Computed values

RhLaGe (P-6m2, #187) / PBEsol+DMFT / largest lasting moment of a d shell in the paramagnet 0.052 μB / largest instantaneous moment of a d shell 1.184 μB / mass enhancement of the quasiparticles 1.054
AlNi2Pd (P4/mmm, #123), at 5 GPa / PBEsol+DMFT / largest lasting moment of a d shell in the paramagnet 0.213 μB / largest instantaneous moment of a d shell 1.003 μB / mass enhancement of the quasiparticles 1.797
ScCo2CSi (Fmm2) / PBEsol+DMFT / largest lasting moment of a d shell in the paramagnet 0.141 μB / largest instantaneous moment of a d shell 1.403 μB / mass enhancement of the quasiparticles 1.230
YMnF6 (Fm-3m) / PBEsol+DMFT / largest lasting moment of a d shell in the paramagnet 3.904 μB / largest instantaneous moment of a d shell 3.948 μB